{"formula": "CoAg", "sg": "R-3m", "case": "(10-10) surface, 5.4 Å film", "xc": "GGA-PBEsol", "workfunction [eV]": 4.6}